{"formula": "rhombohedral SrMgPd4Sb2", "sg": "#166", "xc": "r2SCAN meta-GGA", "plasma frequency ωp [eV]": 4.41, "rms band velocity at the Fermi level [×10⁵ m/s]": 6.05, "figure of merit ρ0λ [×10⁻¹⁶ Ω m²]": 17.2, "lowest plasma frequency ωp [eV]": 1.61, "maximum plasma frequency [eV]": 5.28, "product of resistivity and electron mean free path along the most favourable axis [×10⁻¹⁶ Ω m²]": 12.6}
{"formula": "monoclinic GdOs3O9", "sg": "#11", "xc": "r2SCAN meta-GGA", "largest sphere-integrated spin magnetic moment [μB]": 6.87, "average spin splitting in the highest 1 eV of occupied states [eV]": 0.033, "avg. spin splitting (CBM to CBM + 1 eV) [eV]": 0.022, "altermagnetic stabilisation energy, min E_other − min EAM [meV per magnetic atom]": 0.1}
{"formula": "rhombohedral Ca3Rh7B2", "sg": "#166", "xc": "r2SCAN meta-GGA", "unscreened Drude plasma frequency ħω_p [eV]": 3.55, "smallest principal Drude plasma energy ħω_p [eV]": 3.08, "energy of the lowest-lying plasmon [eV]": 10.15, "localised surface plasmon Q factor (−ε1/ε2) for 633 nm light": 0.75, "solar absorptance of an opaque sample [%]": 32, "light transmittance τv of a 10 nm layer [%]": 31}
{"formula": "monoclinic lithium manganese silicate", "sg": "#7", "xc": "HSE06 hybrid DFT", "largest sphere-integrated Mn moment magnitude [μB]": 4.07}
{"formula": "monoclinic C15H20N2O2", "sg": "#5", "xc": "HSE06 hybrid DFT", "calculated Eg [eV]": 4.13}
{"formula": "orthorhombic Ba2Ca3Zn2", "sg": "#65", "xc": "r2SCAN meta-GGA", "hyperbolic spectral bandwidth Δ(ħω) [eV]": 0.00, "mean interband ε″ (800–2500 nm)": 30}
{"formula": "CaMg2Ni9", "sg": "R-3m", "xc": "r2SCAN meta-GGA", "ρ × λ (worst axis) [×10⁻¹⁶ Ω m²]": 15.1, "charge-current spin polarization Pj [%]": 29}
{"formula": "rhombohedral Ba8Rh3Se", "sg": "#166", "xc": "r²SCAN+rVV10", "bulk modulus B0 [GPa]": 13}
{"formula": "orthorhombic Mg2Rh3Zn", "sg": "#65", "xc": "r2SCAN meta-GGA", "ρ × λ (worst axis) [×10⁻¹⁶ Ω m²]": 9.37}
{"formula": "tetragonal ScFe2P2", "sg": "#139", "xc": "r2SCAN meta-GGA", "mean interband ε″ (800–2500 nm)": 27}
{"formula": "rhombohedral YRh2PdGa4", "sg": "#166", "xc": "r2SCAN meta-GGA", "Fermi-level density of states [per eV per atom]": 0.43}
{"formula": "K2CuF5", "sg": "P4/mmm", "xc": "r2SCAN meta-GGA", "separation of the two highest valence bands in the VBM spin channel [eV]": 0.65}
{"formula": "monoclinic AuScSnTe3", "sg": "#11", "xc": "r²SCAN+rVV10", "mean atomic volume [Å^3/atom]": 27.8}
{"formula": "Hf3PdAl3Si2", "sg": "P-62m", "xc": "r2SCAN meta-GGA", "average Bader charge of Hf [e]": 1.37, "average Bader charge of Pd [e]": -3.21, "average Bader charge of Al [e]": 1.43, "average Bader charge of Si [e]": -2.60}
{"formula": "triclinic MnC6O6N2H6S2F6", "sg": "#2", "xc": "r²SCAN+U+rVV10", "hydrostatic pressure coefficient of the energy gap [meV/GPa]": -69.5, "calculated volume deformation potential of the band gap aV [eV]": 0.84, "calculated dE_g^dir/d ln V [eV]": 1.46, "d(log moment)/d(log volume)": -0.02, "modulus of hydrostatic compression [GPa]": 12.1}
{"formula": "monoclinic La2PdSi2", "sg": "#12", "xc": "r2SCAN meta-GGA", "color coordinate L*": 74, "CIELAB a*": 1, "b* value": 3, "CIELAB chroma C*": 3}